TeSe2, V(Te)^{0} center in a sheet, supercell of 36 atoms by HSE12 (remark: doubtful: the run may have ended in a false, metastable or unconverged electronic or spin state) => ionization potential (IP) 6.19 eV
ordered Ga0.5Al0.5Sb (No. 122), (110) face, 4.3 Å thin film by HSE06 => ionization potential (IP) 5.38 eV
Ba2OHI (No. 12), (100) face, 12.2 Å thin film by LDA => ionization potential (IP) 4.85 eV
SnBiSbTe4 (No. 10), two-dimensional (2D) nanosheet, 1 layer thick by HSE06 => ionization potential (IP) 5.14 eV
platinum nickel oxide Pt3NiO8, V(O)^{0} center (next to 1 Ni and 2 Pt) in a sheet, supercell of 36 atoms by BEEF-vdW => ionization potential (IP) 7.43 eV
GaBNP (No. 156), (11-20) face, 4.8 Å thin film by LDA => ionization potential (IP) 5.71 eV
beryllium mercury telluride BeHg3Te4 (No. 121), (100) face, 12.6 Å thin film by HSE06 (remark: doubtful: the cells may differ in a second way, such as a distortion that only some of them made, so their differences needn't come from the stated change) => ionization potential (IP) 5.39 eV
LiScSi2O6 (C2/c), (001) surface, 7.5 Å film by MS-PBEl => ionization potential (IP) 5.81 eV
BaBiS2F (No. 129), (100) face, 10.5 Å thin film by HSE06 => ionization potential (IP) 4.75 eV
hafnium oxide (HfO2) (No. 31), (100) face, 8.5 Å thin film by HSE12s => ionization potential (IP) 6.38 eV
calcium nitride (Ca3N2) (No. 164), (10-11) face, 8.9 Å thin film by TASK => ionization potential (IP) 1.87 eV
SrCuSF (No. 129), (100) face, 5.8 Å thin film by HISS => ionization potential (IP) 4.45 eV
potassium hexafluoroiridate(V) (KIrF6) (No. 166), (11-20) face, 7.6 Å thin film by r2SCAN+rVV10 => ionization potential (IP) 7.31 eV
magnesium actinium oxide MgAc2O4 (No. 139), (100) face, 5.9 Å thin film by PBEsol => ionization potential (IP) 3.38 eV
Pb4CdS5 (Immm), (100) surface, 8.2 Å film by PBEsol (remark: doubtful: the cells may differ in a second way, such as a distortion that only some of them made, so their differences needn't come from the stated change) => ionization potential (IP) 4.74 eV
antimony selenide (Sb2Se3), two-dimensional (2D) nanosheet by HLE17 => ionization potential (IP) 6.32 eV
cesium indium bromide CsInBr3 (No. 2), (010) face, 7.5 Å thin film by MS1 => ionization potential (IP) 5.80 eV
Al3AsSb2 (No. 186), (10-10) face, 11.0 Å thin film by HSEsol => ionization potential (IP) 5.23 eV
ordered PdSe0.5S1.5 (No. 4), (100) face, 17.3 Å thin film by HSE06 => ionization potential (IP) 5.77 eV
RhAsS (No. 198), (001) face, 8.6 Å thin film by HSE06 => ionization potential (IP) 5.33 eV
SrHSBr (No. 186), (11-20) face, 11.7 Å thin film by HSE06 => ionization potential (IP) 6.52 eV
BaNCOI (Pnma), (001) surface, 17.7 Å film by WC => ionization potential (IP) 5.72 eV
yttrium vanadium oxide Y2V2O7 (No. 12), (110) face, 10.7 Å thin film by HISS => ionization potential (IP) 4.16 eV
strontium magnesium arsenide SrMg2As2 (No. 164), (10-11) face, 10.1 Å thin film by HISS => ionization potential (IP) 4.36 eV